Computed values

Formula  Symmetry  System  Theory  Result
tungsten gallium carbide W3GaC2  P6_3/mmc  -  GGA-PBEsol  mean density of states in a window of roughly ±0.4 eV centred on EF 0.596 states/eV per atom
PdPt6Ni5 intermetallic  Immm  -  r²SCAN  mean density of states in a window of roughly ±0.4 eV centred on EF 1.050 states/eV per atom; spin polarization P close to the Fermi level -52.09 %; highest spin moment of any atom 0.962 μB
TiNbMo14 intermetallic  Cmmm  -  LDA  mean density of states in a window of roughly ±0.4 eV centred on EF 0.603 states/eV per atom
chromium tantalum niobium carbide Cr2TaNbC4  R-3m  R-3m-ordered, unlike-pair fraction 20%  GGA-PBEsol  mean density of states in a window of roughly ±0.4 eV centred on EF 0.578 states/eV per atom; spin polarization P close to the Fermi level 26.42 %; highest spin moment of any atom 1.354 μB; total energy with respect to the R-3m configuration with 40% unlike-atom pairs 6.116 meV per atom